DFT results

| Formula | Symmetry | Method | Largest lasting moment of a d shell in the paramagnet [μB] | Largest instantaneous moment of a d shell [μB] |
|---|---|---|---|---|
| tetragonal Co2HfSi2 | I4/mmm | PBEsol+DMFT | 0.121 | 1.348 |